Calculated properties

Task: estimate the hybrid DFT (HSE06) result for AuFRaSe [P4/nmm] (under biaxial strain of -1.5% in the (110) plane).
Answer: calculated electronic band gap 1.07 eV